{"formula": "surface reaction MoP(PF3)(ads) → Mo(PF3)(ads) + P(ads) on the Mo/N-terminated (001) plane of β-Mo2N", "xc": "rev-vdW-DF2", "remark": "the saddle has no imaginary mode on a rigid slab; the barrier may be too low, as DFT didn't follow the whole path", "Mo-P separation at the saddle point for the dissociating bond [Å]": 3.30, "total net Bader charge of the adsorbed species in the TS geometry [e]": -0.87, "ZPE correction to E_a,fwd [eV]": 0.00}